* Fe2AlGe (Fmm2), ISPIN = 1: BEEF-vdW DOS near EF (about ±0.4 eV) 0.907 states/eV per atom
* Co5GaAs (P4/mmm): PBEsol (remark: doubtful: it relaxed to a cell whose proportions differ from the given one's by over 8%) DOS near EF (about ±0.2 eV) 1.273 states/eV per atom, spin polarization ratio near the Fermi energy -73.11 %, maximum atom-resolved spin moment 1.541 μB